First-principles data

1. half-Heusler CaLiP: r2SCAN+D3(BJ) theoretical band gap Eg 2.23 eV
2. S4SrZn3 [No. 123]: AK13 theoretical band gap Eg 0.34 eV
3. BGd2 [No. 166]: PBEsol+SOC theoretical band gap Eg 0.00 eV
4. Pb3S5SeSn3 [No. 8], +1.5% biaxial strain in the (100) plane, other dimensions held: r2SCANh theoretical band gap Eg 1.19 eV
5. Ge3Pb2Si [No. 8], at 2 GPa: DFT (r2SCAN) theoretical band gap Eg 0.00 eV
6. K2TiTaO6 [Fm-3m]: hybrid DFT (HSE06) theoretical band gap Eg 0.00 eV
7. Sn [No. 12]: DFT (LDA) theoretical band gap Eg 0.00 eV [expt.: Sn (α, Fd-3m): band gap 0.0 eV (0 K)]
8. HfSe3TeW [No. 156]: hybrid DFT (HSE06) theoretical band gap Eg 0.00 eV
9. MoCu3 [Pm-3m]: hybrid DFT (HSE06) (remark: not the ground state) theoretical band gap Eg 0.00 eV
10. Ba3FGaO4 [No. 140]: hybrid DFT (HSE06) theoretical band gap Eg 5.68 eV
11. AgSTl [No. 62]: DFT (PBEsol) theoretical band gap Eg 0.26 eV
12. Cu2In4Ni [No. 139]: DFT (PBEsol) theoretical band gap Eg 0.00 eV
13. GeHf3O8 [No. 10]: BLYP theoretical band gap Eg 1.97 eV
14. Li2YZr [No. 225]: hybrid DFT (HSE06) theoretical band gap Eg 0.00 eV
15. Ga2PSb [No. 8]: evGW0@r2SCAN theoretical band gap Eg 1.21 eV
16. AlN2Sc [No. 123], +1.6% biaxial strain in the (001) plane: DFT (LDA) theoretical band gap Eg 0.62 eV
17. S3Sb2 [No. 164]: r2SCAN+rVV10 theoretical band gap Eg 0.61 eV [expt.: S3Sb2 (orthorhombic, Pnma): band gap 1.72 eV (298 K, direct)]
18. Co2HfSi2 [No. 139], +1% biaxial strain in the (110) plane: hybrid DFT (HSE06) theoretical band gap Eg 0.00 eV
19. SrCa2NAs [P4/mmm]: GLLB-SC theoretical band gap Eg 1.75 eV
20. Bi4Rh4SSe3 [No. 146], +0.8% uniaxial strain along [11-20]: HISS+SOC theoretical band gap Eg 0.76 eV
21. Sr4Sb2O [I4mm]: DFT (r2SCAN) theoretical band gap Eg 1.36 eV
22. L12 TiPd3 [Pm-3m], -3% uniaxial strain along [111]: DFT (r2SCAN) theoretical band gap Eg 0.00 eV
23. dry ice (CO2): HSE06+D3 theoretical band gap Eg 8.57 eV
24. MnTaZr2 [No. 71], on the lattice of TaNb2Mn: hybrid DFT (HSE06) theoretical band gap Eg 0.00 eV
25. Sr2Sc3InO8 [Cm]: hybrid DFT (HSE06) theoretical band gap Eg 4.78 eV
26. In4AlN5 [R3m], -4.5% uniaxial strain along [1-100]: HISS theoretical band gap Eg 1.65 eV
27. Y2Tl2Te3S [Cm]: PBE0@PBE theoretical band gap Eg 2.13 eV
28. S3W [No. 51]: DFT (r2SCAN) theoretical band gap Eg 0.00 eV
29. Cu2MnSe4Si [No. 121]: PBEsol+U+SOC theoretical band gap Eg 1.06 eV
30. zinc blende CaO: mBJ theoretical band gap Eg 6.04 eV [expt.: CaO (NaCl type, Fm-3m): band gap 7.0 eV (approximate value)]
31. Cd3STe2 [No. 44]: DFT (LDA) theoretical band gap Eg 0.28 eV
32. Pb5Rh4Sn3 [No. 215], +1.2% uniaxial strain along [110]: hybrid DFT (HSE06) theoretical band gap Eg 0.00 eV